First-principles data

| Crystal | Symmetry | Method | Mean density of states in a window of roughly ±0.2 eV centred on E$_{F}$ [states/eV per atom] | Modulus of rigidity (Hill average) [GPa] | Aggregate Young's modulus Y (VRH) [GPa] | c$_{11}$ [GPa] | c$_{12}$ [GPa] | c$_{13}$ [GPa] |
|---|---|---|---|---|---|---|---|---|
| In$_{2}$GaP$_{2}$Sb | P3m1 | r²SCAN | 0.071 | 29.13 | 75.08 | 96.75 | 41.35 | 33.53 |